Computed values

1. Pb₃SnSeSTe₂ (space group Cm): WC (remark: doubtful: it includes the strain energy of another functional's geometry) E − E(Pm order, 40% unlike pairs) -3.295 meV/atom